Simulation summary

- amorphous InGaZnO4, Ga atom (bonded to 4 O; 3.79 Å from the defect) at an O vacancy holding two H (charge 0; as two H on metals; the missing O was bonded to 1 In, 1 Ga and 1 Zn; nearest metals Ga at 1.9 Å, Zn at 2.3 Å, In at 2.5 Å, Ga at 2.8 Å and Ga at 3.1 Å): LAK on r2SCAN geometries (remark: such values missed their lab check; a learned potential made the glass; includes a lasting rearrangement of the glass) ⁷¹Ga quadrupolar coupling constant C_Q 31.3 MHz